Calculated properties

Crystal, Case, Functional, Remark, "Binding energy of the Ir 4f7/2 photoemission line (zero at the Fermi level, calibrated using one measured line) [eV]", Ir 4f7/2 chemical shift referenced to the substrate's own Ir 4f7/2 line [eV]
bare Ir(111), "surface Ir atom (bonded to 9 Ir, and to Ga of the adsorbate; level with the adsorbate-free surface's top heavy atom; one of 3 alike) beside reacted GaEt3 (split into C2H5Ga (on Ir) and 2 × C2H5 (on Ir)), coverage 0.98 per nm²", RPBE ΔSCF on r²SCAN+rVV10 geometries, "its lab check passed, but had no case like this; other products may be lower", 60.30, -0.51